r2SCAN predicts that the (10-12) surface of BaSnGe in P-3m1 has a surface formation energy of 0.59 J/m^2. r2SCAN predicts that the (0 0 1) surface plane of intermetallic NiPd₂Ag in P4/mmm has a surface formation energy of 1.57 J/m^2. r²SCAN+rVV10 gives the (1 0 3) surface plane of lithium manganese arsenide (LiMnAs) in P4/nmm a surface formation energy of 0.81 J/m^2. r2SCAN gives the (103) surface of AgHgSiF7 in I212121 (remark: perhaps lowered by a distortion) a surface formation energy of 0.17 J/m^2. r2SCAN gives the (01-15) surface of V8WGe in R-3m a surface formation energy of 2.56 J/m^2. r²SCAN+rVV10 predicts that the (3 1 2) surface plane of cadmium indium lead arsenide (CdIn₂PbAs₄) in I4̄2m has a surface formation energy of 0.74 J/m^2. r2SCAN gives the (2 1 0) surface plane of intermetallic MnFeCo₂ in Fm3̄m a surface formation energy of 2.66 J/m^2. r²SCAN+rVV10 gives the (1 0 3) surface plane of yttrium mercury sulfide (Y₂HgS₄) in I4̄m2 a surface formation energy of 0.73 J/m^2. r²SCAN+U predicts that the (0001) surface plane of Ba₈Mn₃Os₄WO₂₄ in R3̄m has a surface formation energy of 1.26 J/m^2. r2SCAN gives the (112̄3) surface plane of intermetallic ZrTiCrMn₃ in P6₃mc a surface formation energy of 2.06 J/m^2. r2SCAN predicts that the (103) surface of RbLi(NO3)2 in I-42d (remark: may be polar) has a surface formation energy of 0.18 J/m^2. r2SCAN gives the (1 1 2) surface plane of B₂S in I4₁/amd a surface formation energy of 1.66 J/m^2.